| formula | system | method | remark | zero-point energy correction to the reaction energy, from separated reactants to separated products [eV] |
|---|---|---|---|---|
| Si(111) with one F on each top Si atom | etch step (*Si)SiF3 + F(g) → *Si• + SiF4(g) (F• breaking the last Si-Si back bond; once the site has reacted with 2 F2), surface area of 1.15 nm² per cell | r²SCAN+rVV10 | an adsorbed atom starts beneath the surface | 0.05 |